Calculated properties

With LDA, we obtain for monoclinic HfTiO6 [Pm] (remark: doubtful: it includes the strain energy of another functional's geometry) a ΔH_f of -2.68 eV per atom.

Calculations on tetragonal Sc2RhPt [P4/mmm] with r²SCAN yield a lowest ω_opt(Γ) (< 0 if imaginary) of 93.90 cm-1.

In experiments on unstrained AlP (F-43m), the static permittivity is 9.8 (300 K). Calculations on tetragonal AlP [P4_2/mnm] ((100) plane strained biaxially by -1.5%) with SG4 yield a low-frequency dielectric constant of 10.5.

Calculations on cubic K2TiTeO6 [Fm-3m] with mBEEF yield a ΔH_f of -2.12 eV per atom.